First-principles data

We ran GGA-PBEsol on a 6-atom Cu cluster on Si(100)-(2×1), with one H on each dimer atom (lowest form found, unreacted with the surface) (remark: the same calculation in r2SCAN+rVV10 missed its lab check; rests on an intact structure that is metastable against reacting with the surface; the flat form isn't level) and found that its formation energy per metal atom (reference: bulk metal) is 1.05 eV, its cluster binding energy per atom with respect to atoms in vacuum (> 0 if bound) is 3.02 eV, its fragmentation energy into adsorbed clusters of 4 and 2 atoms is 1.08 eV and its fragmentation energy into adsorbed clusters of 3 and 3 atoms is 1.22 eV.

When a 4-atom Ru cluster on α-cristobalite SiO2(101) with 4.9 single silanols per nm² (lowest form found, unreacted with the surface) is calculated with rev-vdW-DF2 (remark: the same calculation in r2SCAN+rVV10 missed its lab check; rests on an intact structure that is metastable against reacting with the surface), the formation energy per metal atom (reference: bulk metal) is 3.51 eV, the cluster binding energy per atom with respect to atoms in vacuum (> 0 if bound) is 3.65 eV and the fragmentation energy into adsorbed clusters of 2 and 2 atoms is 4.80 eV.